First-principles data

A C atom (bonded to 2 H, C and N; one of 2 alike) of intact adsorbed trimethyl(pyrrolidino)silane on dehydrated a-SiO2 surface carrying free OH groups (1.4 per nm²) alongside strained, exposed Si atoms (0.69 nm⁻² coverage) was studied in r2SCAN on r2SCAN+rVV10 geometries (remark: one small patch, and a learned potential made the glass; the surface is metastable, as it has a lower form), where its ground-state QTAIM charge of C equals 0.27 e, its net Bader charge of the core-ionized carbon atom, core-hole charge included equals -0.79 e, its gain in QTAIM electron population of the adsorbate due to the core hole (exaggerates the charge transfer) equals 0.09 and its max–min spread in initial-state C 1s chemical shifts among like atoms equals 0.19 eV.